crystal; case; method; remark; result
bixbyite yttrium sesquioxide; aluminum-germanium pair (Al_Y–Ge_Y), q = -1, point group C1; HSE06 at r²SCAN's lattice; -; average distance between the defect Al atom and 3 neighboring O atoms 1.827 Å
Hf at the Cu/SiO2 coincidence phase boundary, (111) plane of Cu against the O-terminated (0001) plane of α-quartz SiO2; substitutional at the Cu site under greatest compression, 0.66 nm² per solute, 4:1 supercell matching, rotation 0°, in-plane strain in SiO2 of 2.8% and 2.8%; r2SCAN; "not checked against measurements; an idealized interface, with no sites tried inside the SiO2; may depend strongly on the coverage"; segregation energy ΔE_seg from a bulk Cu substitutional site (negative if bound) -0.12 eV
In-Ga-Zn oxide (amorphous, 2:1:1 metal atomic ratio); "O atom (bonded to 3 In and 1 Ga; 3.62 Å from the defect) at an O vacancy with one H 2.1 Å away (charge -1; as H on metal; the missing O was bonded to 2 In and 1 Ga; the metals nearest to the vacant site are Ga at 1.5 Å, In at 1.7 Å, In at 2.3 Å, Ga at 3.8 Å and In at 3.9 Å)"; r2SCAN; "not checked against measurements; a learned potential made the glass; metals trap two of the electrons, and in HSE06 such forms are almost never as stable as charge +1; without the cell's charged background, about 0.2 eV higher per unit of positive charge; with the core hole its sign may differ"; "initial-state ΔBE(O 1s) vs. the O mean in the defect-free film -0.41 eV; O 1s binding energy shift without final-state effects, relative to the same atom in the absence of the defect -0.05 eV"
Ta diffusion along the coincidence interface of Ru(0001) with Si-terminated 3C-SiC(111); lattices matched 4:3 by surface cells, in-plane rotation 30°, SiC lattice strained to fit by 1.4% and 1.4%; PBEsol; "the same calculation in r2SCAN missed its lab check; an idealized interface"; segregation energy from the energetically most favorable site in bulk ruthenium (negative if exothermic) -0.95 eV